DFT results

At the rev-vdW-DF2 level, Li5PSe4Cl2 (Cm, #8) shows a mass per unit volume of 2.83 g/cc and a ΔE vs. competing phases of 19 meV per atom. According to r²SCAN+rVV10, Ni3GaTe2 (P63/mmc, #194) has a mass per unit volume of 7.68 g/cc, a ΔE vs. competing phases of -10 meV per atom, an E_coh per atom of 4.11 eV atom⁻¹ and an electronic density of states at the Fermi level N(E_F) of 0.61 per eV per atom.